First-principles data

a-SiO2/a-HfO2 heterostructure with a ternary oxide interlayer of 75 cation% Zr and 25 cation% Ce | DFT-r2SCAN (remark: a learned potential made the glass) | Vth shift: -0.289 V | added thickness: 2.74 Å | energy per cation with respect to the bulk crystalline oxide: 0.394 eV
C2/m TaAs2(100) on P-6m2 InSe(0001) | r2SCAN+rVV10 (remark: this method failed a lab check: work of separation) | work of interfacial separation: 0.357 J/m2
FeNi gate electrode on SiO2 | r2SCAN with HSE06 band edges (remark: a learned potential made the glass; doubtful) | Schottky barrier height for holes: 4.88 eV
RbHgF3(110) covered by ScSi(001), fit 2 | r2SCAN+rVV10 (remark: this method failed a lab check: work of separation) | work of interfacial separation: 2.53 J/m2
In0.25Al0.5625Ga0.1875Sb/InAs heterojunction grown on Al0.875Ga0.125Sb(001) | HSE06 with spin–orbit coupling | conduction band offset Ec(InAs) − Ec(In0.25Al0.5625Ga0.1875Sb): -1.38 eV | valence band offset Ev(In0.25Al0.5625Ga0.1875Sb) − Ev(InAs): 0.368 eV | theoretical energy gap of In0.25Al0.5625Ga0.1875Sb: 1.20 eV | theoretical energy gap of InAs: 0.187 eV
P-31m CaSb2O6(10-12) on P-31m BaSb2O6(10-12) | r2SCAN+rVV10 with HSE06 band edges | valence band offset Ev(CaSb2O6) − Ev(BaSb2O6): 0.149 eV | conduction band offset Ec(CaSb2O6) − Ec(BaSb2O6): 0.0877 eV
P63/mmc NiAs(10-11) on Pnma CaSnO3(010) | r2SCAN+rVV10 (remark: this method failed a lab check: work of separation) | work of interfacial separation: 1.34 J/m2
Cs2ZrCl6(111) grown on hexagonal MoTe2(0001) | r2SCAN+rVV10 with HSE06 band edges | valence band offset Ev(Cs2ZrCl6) − Ev(MoTe2): -2.70 eV | conduction band offset Ec(Cs2ZrCl6) − Ec(MoTe2): 1.01 eV
Au(100)/Ba3In2O6(001) | r2SCAN+rVV10 with HSE06 band edges (remark: this method failed a lab check: a barrier's change between two metals on one substrate) | Schottky barrier height for electrons: 0.102 eV | Schottky barrier height for holes: 2.01 eV
single-layer α-In2Se3 (octahedral In down) on a Zn(0001) electrode | r2SCAN+rVV10 | unrelaxed interfacial cleavage energy: 0.550 J/m2 | vertical separation dz at the interface: 2.93 Å | contact work function: 4.37 eV | vacuum level shift on adding the 2D layer: -0.571 eV
F-43m AgI(110) on I41/amd Mg2NF(101), fit 2 | r2SCAN+rVV10 | work of interfacial separation: 0.577 J/m2 | shortest nearest-neighbor distance across the interface: 2.17 Å | interfacial dipole shift: 1.08 eV
P63/mmc WSe2(0001) on R-3 CaSnF6(01-12) | r2SCAN+rVV10 with HSE06 band edges | valence band offset Ev(WSe2) − Ev(CaSnF6): 5.84 eV | conduction band offset Ec(WSe2) − Ec(CaSnF6): -0.716 eV
ZrTe(10-11) covered by In(101), fit 3 | r2SCAN+rVV10 | shortest nearest-neighbor distance across the interface: 2.99 Å | contact potential difference Φ(In) − Φ(ZrTe): 0.715 eV
TiAlN2(001) [rock salt (100)]/RuSi(100) | r2SCAN+rVV10 with HSE06 band edges (remark: this method failed a lab check: a barrier's change between two metals on one substrate) | Schottky barrier height for electrons: 0.418 eV | Schottky barrier height for holes: 0.279 eV
BaSe(100) grown on RbBr(100) | r2SCAN+rVV10 with HSE06 band edges | valence band offset Ev(BaSe) − Ev(RbBr): 1.86 eV | conduction band offset Ec(BaSe) − Ec(RbBr): -0.833 eV
TaW (Cmmm) | DFT-r2SCAN | formation energy per atom: -0.1 eV/atom
In0.125Al0.875P0.25Sb0.75/GaAs0.3125P0.1875Sb0.5 on InP(001) | HSE06 with spin–orbit coupling | conduction band offset Ec(GaAs0.3125P0.1875Sb0.5) − Ec(In0.125Al0.875P0.25Sb0.75): -0.235 eV | valence band offset Ev(In0.125Al0.875P0.25Sb0.75) − Ev(GaAs0.3125P0.1875Sb0.5): -0.0943 eV | theoretical energy gap of In0.125Al0.875P0.25Sb0.75: 1.20 eV | theoretical energy gap of GaAs0.3125P0.1875Sb0.5: 0.866 eV
ZrGeTe4(010) covered by Sb2Te2Se(0001) | r2SCAN+rVV10 | work of interfacial separation: 0.209 J/m2 | shortest nearest-neighbor distance across the interface: 3.53 Å | interfacial dipole shift: -0.0913 eV
TaC(100)/LuNbO4(110) | r2SCAN+rVV10 with HSE06 band edges (remark: this method failed a lab check: a barrier's change between two metals on one substrate) | Schottky barrier height for electrons: 1.09 eV | Schottky barrier height for holes: 4.11 eV
Cu2ZnSiTe4(001) grown on AlP(100) | r2SCAN+rVV10 with HSE06 band edges | valence band offset Ev(Cu2ZnSiTe4) − Ev(AlP): 0.947 eV | conduction band offset Ec(Cu2ZnSiTe4) − Ec(AlP): -0.440 eV
NbAs(103) covered by Au(100), fit 3 | r2SCAN+rVV10 | work of interfacial separation: 1.88 J/m2 | shortest nearest-neighbor distance across the interface: 2.51 Å | contact potential difference Φ(Au) − Φ(NbAs): 0.227 eV
V3Ni gate electrode on ZrO2 | DFT-r2SCAN (remark: a learned potential made the glass) | work function of the metal surface exposed by separating the interface: 3.95 eV | work of separation with slabs frozen at the interface geometry: 3.67 J/m2
GaAs(110) covered by NaLuS2(10-14) | r2SCAN+rVV10 | work of interfacial separation: 0.527 J/m2 | shortest nearest-neighbor distance across the interface: 2.50 Å | interfacial dipole shift: -0.856 eV
GdScO3(100) covered by Ti2GaN(0001) | r2SCAN+rVV10 | shortest nearest-neighbor distance across the interface: 1.97 Å | interfacial dipole shift: 2.72 eV
LiZnN(110) grown on rhombohedral BaTiO3(11-20), fit 2 | r2SCAN+rVV10 with HSE06 band edges | valence band offset Ev(LiZnN) − Ev(BaTiO3): 2.87 eV | conduction band offset Ec(LiZnN) − Ec(BaTiO3): 1.11 eV
P21/c Ba2TiO4(10-1) on F-43m GaSb(110) | r2SCAN+rVV10 with HSE06 band edges | valence band offset Ev(Ba2TiO4) − Ev(GaSb): -3.55 eV | conduction band offset Ec(Ba2TiO4) − Ec(GaSb): 1.60 eV
AlSiCN (P3m1) | DFT-r2SCAN | misfit strain for the best symmetry-preserving match to Si(111): 7.0 % | minimal coincident interface area (MCIA) with Si(111) at 2% tolerance: 154 Å² | misfit strain ε on Si(111) (optimal simple match with symmetry preserved): 23.5 % | misfit strain for the best simple lattice match to Si(111): 23.5 %
CrO2(101) covered by Pt2B(0001) | r2SCAN+rVV10 | work of interfacial separation: 2.21 J/m2 | shortest nearest-neighbor distance across the interface: 1.99 Å | contact potential difference Φ(Pt2B) − Φ(CrO2): -0.669 eV
GaP(110) covered by Na2O(110) | r2SCAN+rVV10 | work of interfacial separation: 1.60 J/m2 | shortest nearest-neighbor distance across the interface: 1.96 Å | interfacial dipole shift: -3.54 eV
Ba3As2O8(01-12) covered by RbErS2(10-14) | r2SCAN+rVV10 | work of interfacial separation: 0.640 J/m2 | shortest nearest-neighbor distance across the interface: 2.26 Å | interfacial dipole shift: 0.302 eV
Fm-3m Au(110) on Fm-3m ZrO2(110) | r2SCAN+rVV10 | shortest nearest-neighbor distance across the interface: 2.29 Å | interfacial dipole shift: 1.35 eV
I4/mcm Mo5Ge3(110) on Cmcm SrSn(010) | r2SCAN+rVV10 | work of interfacial separation: 1.58 J/m2 | shortest nearest-neighbor distance across the interface: 2.83 Å | contact potential difference Φ(Mo5Ge3) − Φ(SrSn): 2.35 eV